- NaSbO3 [No. 227], neutral Na-site vacancy (V_Na), 40-atom supercell: RPBE net spin moment of the cell 1 μB, largest spin moment on one atom 0.085 μB
- CdZn3O4 [P3m1], N substituting for O (site 1 of 4), 6.25% N: PBEsol+D3(BJ) (remark: doubtful) net spin moment of the cell 0.165 μB, largest spin moment on one atom 0.076 μB
- Co3Sn2S2 [No. 166], Sb substituting for Sn (Sb_Sn) (8-fold site), Sb doping level: 25%: PBE+U net spin moment of the cell 7.03 μB, largest spin moment on one atom 1.571 μB
- Pb6SSe3Te2 [No. 156], In substituting for Pb (In_Pb) (site 6 of 6), sublattice concentration 1/18: DFT-r2SCAN (remark: doubtful) net spin moment of the cell 0.996 μB
- Li2CdMn3O8 [No. 166], Mg substituting for Li (Mg_Li), sublattice concentration 1/4: DFT-r2SCAN net spin moment of the cell 19 μB, largest spin moment on one atom 2.729 μB
- CaRh2O4 [Fd-3m], F substituting for O, 12.5% F: DFT-PBE net spin moment of the cell 1 μB, largest spin moment on one atom 0.500 μB
- Al2AsSb [No. 115], neutral Al-site vacancy (V_Al) (next to 4 As), 32-atom supercell: PBE+D3(BJ) (remark: doubtful) net spin moment of the cell 0.198 μB, largest spin moment on one atom 0.039 μB
- Ge3Si3N8 [No. 9], In substituting for Ge (In_Ge) (site 2 of 3), sublattice concentration 1/6: mBJ (remark: doubtful) net spin moment of the cell 1 μB